First-principles data

Task: estimate the DFT-r2SCAN result for the (101) surface of V4Fe5Al in P4/mmm (11.1 Å film) (remark: doubtful).
Answer: mean NN distance 2.458 Å, vertical distance between the film's topmost and bottommost nuclei 10.76 Å and shortest interatomic distance 2.369 Å

Task: estimate the HISS+SOC result for tetragonal AlCuIrRu in P4mm.
Answer: density of states within about 0.2 eV of the Fermi energy 0.378 states/eV per atom and Fermi velocity averaged over the Fermi surface 4.250 10⁵ m/s